Computed values

With DFT (PBE), we obtain for Cd2Ni3Sn2 (C2/m) a shortest interatomic contact of 2.585 angstrom.
Calculations on a (110) film of GaN (about 8 Å thick) with DFT (PBEsol) yield an ionization energy of 5.74 eV.
Calculations on Cu3S2TaTe2 (Cmm2) with DFT (PBE) yield an average volume per atom of 24.3 Å3/atom.
With DFT (LDA), we obtain for iridium-site platinum (PtIr) in A15 IrMo3 (Pt doping level: 25%) an average DOS within approximately ±0.4 eV of the Fermi level of 1.085 states/eV per atom.